Calculated properties

We ran HSE06 on a Se_O center in tetragonal perovskite PTO (on the 1b site with 1 Ti neighbours at a mean 1.76 Å) and found that its nearest-neighbour Se–O distance, charge state +6 is 1.70 angstrom, its Δr(Se) from the lattice site, q = +6 is 1.92 angstrom, its nearest-neighbour Se–Ti distance, charge state +1 is 2.46 angstrom, its Δr(Se) from the lattice site, q = +1 is 0.02 angstrom, its nearest-neighbour Se–Ti distance, charge state 0 is 2.39 angstrom and its Δr(Se) from the lattice site, q = 0 is 0.03 angstrom.
We ran HSE06 on a Se_O center in ferroelectric lithium tantalate and found that its nearest-neighbour Se–O distance, charge state +4 is 1.79 angstrom, its Δr(Se) from the lattice site, q = +4 is 1.62 angstrom, its nearest-neighbour Se–O distance, charge state +2 is 1.84 angstrom, its Δr(Se) from the lattice site, q = +2 is 0.77 angstrom, its nearest-neighbour Se–Li distance, charge state 0 is 2.24 angstrom and its Δr(Se) from the lattice site, q = 0 is 0.49 angstrom.